First-principles data

Q: What does GGA-PBEsol give for IrBa₂O₄ in I4/mmm (under uniaxial strain of -1% in the [110] direction)?
A: The lowest zone-center optical phonon frequency (negative if imaginary) is 92.94 cm^-1.

Q: What does r²SCAN give for V₂Sr₃O₈ in R-3m?
A: The lowest zone-center optical phonon frequency (negative if imaginary) is -68.54 cm^-1, the one-third of the trace of the high-frequency dielectric tensor is 3.590, the n_avg (long-wavelength limit, mean over directions) is 1.895 and the birefringence Δn (ne − no) is 0.012.

Task: estimate the PET-OMAD-S (machine-learned potential) result for Mo₃ZrC₂N₂ in Pmmm.
Answer: lowest zone-center optical phonon frequency (negative if imaginary) -226.6 cm^-1

Q: What does GGA-PBEsol give for Hg₄SeTe₃ in I-42m (at the lattice parameters of Cd₄SeTe₃)?
A: The lowest zone-center optical phonon frequency (negative if imaginary) is 16.04 cm^-1.

Q: What does SevenNet-0 (machine-learned potential) give for InCd₂AuS₄ in I-42m?
A: The lowest zone-center optical phonon frequency (negative if imaginary) is -44.11 cm^-1.

Q: What does PET-OMAD-S (machine-learned potential) give for Sr2CaSbBr2Cl in P4/mmm?
A: The lowest zone-center optical phonon frequency (negative if imaginary) is 32.77 cm^-1.

Q: What does SevenNet-l3i5 (machine-learned potential) give for MgAl2GeO6 in R3?
A: The lowest zone-center optical phonon frequency (negative if imaginary) is 230.8 cm^-1.

Q: What does HSE give for Mo₂Ti₃ in R-3m ((0001) plane strained biaxially by -1%)?
A: The lowest zone-center optical phonon frequency (negative if imaginary) is 151.7 cm^-1.

Q: What does r2SCAN+D3(BJ) give for Ga2AlTe3 in C2/m (+2.4% uniaxial strain along [010], other dimensions held)?
A: The lowest zone-center optical phonon frequency (negative if imaginary) is 41.66 cm^-1.

Q: What does GGA-PBEsol give for ZnMgTe₂ in P-4m2?
A: The lowest zone-center optical phonon frequency (negative if imaginary) is 52.88 cm^-1, the direction-averaged lattice contribution to the thermal conductivity at 300 K is 9.705 W m⁻¹ K⁻¹, the lattice thermal conductivity perpendicular to the c axis at 300 K is 10.43 W m⁻¹ K⁻¹, the c-axis lattice thermal conductivity at 300 K is 8.261 W m⁻¹ K⁻¹ and the average κL at 300 K (isotopically pure) is 10.03 W m⁻¹ K⁻¹.

Task: estimate the HSE result for Fr2ZnF4 in I4/mmm.
Answer: lowest zone-center optical phonon frequency (negative if imaginary) 45.68 cm^-1

Task: estimate the MACE-MPA-0+D3(BJ) (machine-learned potential) result for ZnVBaF₆ in P312.
Answer: lowest zone-center optical phonon frequency (negative if imaginary) 55.03 cm^-1

Task: estimate the r²SCAN result for PdHfAg in P4/nmm.
Answer: lowest zone-center optical phonon frequency (negative if imaginary) 74.52 cm^-1

Task: estimate the r²SCAN result for Pb₂Ru in I4/mcm (at 6 gigapascals).
Answer: lowest zone-center optical phonon frequency (negative if imaginary) 58.03 cm^-1

Q: What does r²SCAN give for Sc₆Mg₂O in Fm-3m?
A: The lowest zone-center optical phonon frequency (negative if imaginary) is 62.31 cm^-1.

Q: What does HSE give for MgGeP2 in I-42d (+2.25% shear strain between [100] and [001])?
A: The lowest zone-center optical phonon frequency (negative if imaginary) is 115.0 cm^-1.